Computed values

* Ni2In3, (0001) film, about 10 Å thick, with Ge for the outermost In: DFT-LDA DOS within ~0.2 eV of EF 0.431 states/eV per atom